| crystal | space group | case | method | E$_{form}$ at the VBM (q = +2) [eV] |
|---|---|---|---|---|
| In$_6$TeO$_{12}$ | #148 | interstitial oxygen (O$_\text{i}$), growth conditions most conducive to defect formation | r2SCAN with HSE06 band edges | 1.06 |